* Li2MgBr4 [I4/mmm]: r2SCAN+rVV10 density 3.71 g/cm³, energy above competing phases 37 meV/atom, cohesive energy 3.26 eV/atom
* TaRe2Rh3 [P2/c]: r²SCAN mean energy of a set of vacancies 2.88 eV
* CrMo₇O₄₈Ta₁₆ [P1̄], element: Mo: PBEsol+U+V mean U by linear response 4.95 eV, mean V to the ligands by linear response 1.17 eV, d share of the valence-band top by PBEsol+U+V 79 %
* Al₅Li₄Mg₄NaTe₂₀Zn₆ (100) [I4̄]: r²SCAN surface energy 0.52 J/m2